DFT results

zirconium in place of an ruthenium atom in amorphous Ru<sub>80</sub>P<sub>20</sub> (average over sites) was studied in r2SCAN (remark: this method missed its lab check; a learned potential made the glass; other atoms move most in some hops; some hops end in hardly any well; only 2 sites gave a value; sites were chosen for an easy hop of the host's atom), where its Q − Q<sub>self</sub> for the vacancy hop, with Ru as the self-diffusing atom (barrier difference less binding) equals -0.96 eV.
platinum in place of an ruthenium atom in amorphous Ru<sub>72</sub>B<sub>28</sub> (average over sites) was studied in PBEsol on r2SCAN geometries (remark: the same calculation in r2SCAN missed its lab check; a learned potential made the glass; some hops differ from the host atom's; sites were chosen for an easy hop of the host's atom), where its Q − Q<sub>self</sub> for the vacancy hop, with Ru as the self-diffusing atom (barrier difference less binding) equals -0.50 eV.